DFT results

| Compound | System | Functional | Remark | Δ[E_vac(+P face) − E_vac(−P face)] on doping [eV] |
|---|---|---|---|---|
| freestanding ZrO2 membrane with (001) faces and 6 cation layers, derived from the polar oIII polymorph (Pca2_1) | polar axis c, 1×2 cell, with 2 × (OH⁻ added on the positive face and H⁺ added on the negative face), doped with 2 Ga for Zr and 1 O vacancy per 53 Å² cell, dopants in the outermost cation layer at the polarization's positive face | r²SCAN+rVV10 | not checked against measurements; includes a lasting rearrangement of the host; sensitive to the arrangement of H | -0.30 |